Simulation summary

Crystal; Space group; System; Functional; Remark; Result
InGaSe2; P-6m2; on the lattice of InGaS2; PBE+D3(BJ); -; "mean distance to the nearest neighbour 2.507 Å; mean distance from the Se site to its 3 nearest neighbours 2.519 Å"
GaAl5P3As3; P3m1; +2% biaxial strain in the (0001) plane; GGA-PBEsol; doubtful; "mean electronic relative permittivity 9.549; long-wavelength refractive index (mean over directions) 3.090"
BiNbSe4; -; 2D sheet, -1.5% uniaxial strain in its plane, at right angles to a shortest lattice vector; GGA-PBE; -; work function 5.72 eV
Li3SbTe4; Pm-3m; -; GGA-PBEsol; -; "elastic constant C11 109.3 GPa; elastic constant C12 6.56 GPa; elastic constant C44 -3.34 GPa"
InGa2P3; Cmc21; -1% uniaxial strain along [100]; HSE06@PBE; -; computed smallest direct gap 1.781 eV
BaSrZr2O6; Amm2; +2.4% uniaxial strain along [001], other dimensions held; GGA-PBEsol; doubtful; hole mass (harmonic mean over directions) 1.470 m_e
molybdenum mononitride; P-6m2; on the lattice of TaN; GGA-PBEsol; -; "mean distance to the nearest neighbour 2.218 Å; mean distance from the Mo site to its 6 nearest neighbours 2.218 Å"
Ge3Si3N8; Pm; +1.5% biaxial strain in the (100) plane; PBE+D3(BJ); -; computed band gap 3.09 eV
Sc5In2GaN8; Cm; +1.5% uniaxial strain along [100]; LAK; -; computed band gap 1.66 eV
rock-salt LaP; Fm-3m; -3% biaxial strain in the (001) plane; GGA-PBEsol; without LO-TO splitting; highest zone-center phonon 220 cm-1
ThCo2Sn2; P4/nmm; spins alternating (100) planes; GGA-PBEsol; -; "density 10.28 g/cm³; mean distance to the nearest neighbour 2.633 Å"
InAl3P2As2; Pmm2; -0.8% uniaxial strain along [100]; GLLB-SC; -; computed smallest direct gap 2.266 eV